Computed values

Formula & Symmetry & Theory & Remark & net spin moment [μ_B/atom] \\
\hline
MnFe$_{4}$Co$_{5}$ & P4/m & DFT-r2SCAN & - & 2.39 \\
Ba$_{3}$LaTi$_{4}$O$_{12}$ & Im$\bar{3}$m & r2SCAN+U & the magnetic order is undecided & 0.05 \\
CaBi$_{2}$ & Cmcm & rev-vdW-DF2 & - & 0.00 \\
Pb4CuSe4I & P3m1 & HSEsol & - & 0.00 \\
Y$_{2}$ZnGaGeAsO$_{2}$ & R3m & r2SCAN+rVV10 & - & 0.00 \\
CsNa$_{3}$Ga$_{4}$Sb$_{16}$ & Pm & r2SCAN+rVV10 & - & 0.00 \\
AsNaS$_{2}$Sc$_{2}$ & R$\bar{3}$m & r2SCAN+rVV10 & - & 0.00 \\
CsCdInS3 & Cmcm & vdW-DF3-opt2 & - & 0.00 \\
Ba3La2Te10 & I4/mmm & rev-vdW-DF2 & - & 0.00 \\
KAsS$_{2}$ & Cc & r2SCAN+rVV10 & - & 0.00 \\
Si$_{5}$C$_{2}$N$_{4}$ & P6$_{3}$cm & DFT-HSE06 & - & 0.00 \\
CaGeN$_{2}$ & P2$_{1}$2$_{1}$2$_{1}$ & r2SCAN+U & - & 0.00 \\